* GaAl2AsSb2 (space group Cm), (010) surface, 4.2 Å film: DFT (PBEsol) surface formation energy 0.54 J m⁻²
* NpH2(111) surface (space group #225), 14.8 Å film: PBEsol+SOC (remark: not the ground state; doubtful: differences from other cells or methods may come from unequal k-meshes, smearings or other settings) surface formation energy 1.18 J m⁻²
* IrRhCoAl3(110) surface (space group #99), 6.2 Å film: PET-OMat-S (machine-learned potential) surface formation energy 1.91 J m⁻²
* Hf2RuZn (space group P4/mmm), (110) surface, 9.1 Å film: r2SCAN+SOC surface formation energy 1.95 J m⁻²
* imiterite (Ag2HgS2) (space group #14), (010) surface, 11.8 Å film: r2SCAN meta-GGA surface formation energy 0.50 J m⁻²
* U2Co3Si(10-10) surface (space group #194), 8.7 Å film: DFT-LDA (remark: doubtful: it includes the strain energy of another functional's geometry) surface formation energy 2.70 J m⁻²
* NaRhS2(11-20) surface (space group #164), 10.8 Å film: r2SCAN+rVV10 (remark: doubtful: it includes the strain energy of another functional's geometry) surface formation energy 1.27 J m⁻²
* MgCd3S3Se(010) surface (space group #8), 6.2 Å film: HSE06 hybrid DFT surface formation energy 0.45 J m⁻²
* YScCu(110) surface (space group #107), 11.7 Å film: HSE06 hybrid DFT (remark: doubtful: it includes the strain energy of another functional's geometry) surface formation energy 1.11 J m⁻²
* Pt3Ni4 (space group R3m), (11-20) surface, 6.6 Å film: r2SCAN meta-GGA surface formation energy 2.12 J m⁻²
* W2IrRh(110) surface (space group #123), 7.7 Å film: r2SCAN+SOC (remark: doubtful: it includes the strain energy of another functional's geometry) surface formation energy 3.50 J m⁻²
* TiPdZn2(110) surface (space group #216), 4.3 Å film: rMS-RPBEl (remark: doubtful: it includes the strain energy of another functional's geometry) surface formation energy 1.46 J m⁻²